formula  space group  case  functional  result
monoclinic elemental silicon (Si)  P2_1/m  point defect Ga_Si (site 6 of 9), 1 out of 36  r2SCAN meta-GGA  substitution energy 0.8 eV
hexagonal Mg3 Pt1 Ru2 Sn3(10-10) slab  P-62m  19.4-Å-thick slab  HSE03  work function φ 4.2 eV
trigonal F6 Ga1 Ni1 Tl1(11-20) slab  P312  10.4-Å-thick slab  r2SCAN+rVV10  maximum site-projected spin moment 1.760 Bohr magnetons
tetragonal Bi2 Ni1 Zr4  I4/mcm  -  HSE06 hybrid DFT  electronic DOS in a window of about ±0.4 eV centered on the Fermi energy 0.662 states/eV per atom